Simulation summary

Task: estimate the LDA result for B1 scandium nitride(001) surface (6.8 Å thick).
Answer: E_surf 1.52 J m⁻²

Task: estimate the PET-OMat-S (machine-learned potential) result for a neutral Ti vacancy (site 3 of 4) in Ti4NiAl11 in P4mm (32-atom cell, chemical potentials of the pure elements).
Answer: defect formation enthalpy ΔHf 1.13 eV